First-principles data

At the r²SCAN level, an O atom (bonded to 2 In and 1 Ga at 1.85 to 2.06 Å) in amorphous InGaZnO<sub>4</sub> with a low mass density of 5.24 g cm⁻³ (defect-free, melt-quenched sample 2) (remark: such values missed their lab check; a learned potential made the glass) shows a C_Q(¹⁷O) of 5.13 MHz and a η (EFG) of 0.47.